formula, symmetry, system, functional, result
sodium silver chloride NaAgCl6, #2, "Li(i) (q = 0), 32-atom cell", rVV10, net spin magnetisation per cell 1 μ_B; highest spin magnetic moment among all atomic sites 0.221 μ_B
indium gallium aluminum phosphide In3GaAl2P6, #8, "V(Al) (q = 0) (site 1 of 2), 36-atom cell", r2SCAN+rVV10, net spin magnetisation per cell 1 μ_B; highest spin magnetic moment among all atomic sites 0.108 μ_B
Ba3MnGe2O8, #164, "V(Ba) (q = 0) (23-fold site), 28-atom cell", PBEsol+SOC, net spin magnetisation per cell 8.001 μ_B; highest spin magnetic moment among all atomic sites 3.902 μ_B; largest orbital moment magnitude on any atom 0.028 μ_B
barium tungsten oxide Ba3W2O9, #167, "Gd(Ba), 1 in 6", DFT (PBEsol), net spin magnetisation per cell 6 μ_B; highest spin magnetic moment among all atomic sites 6.692 μ_B